{"compound": "Zr4PbCdC2", "space_group": "P-6m2", "method": "HSE", "remark": "doubtful: it includes the strain energy of another functional's geometry", "formation energy [eV per atom]": -0.8}